Calculated properties

Within WC, the (100) face of Rh$_{2}$LaSi$_{2}$N (I4/mmm) (4.0 Å thin film) is found to have a density of states within about 0.2 eV of the Fermi level of 0.547 states/eV per atom.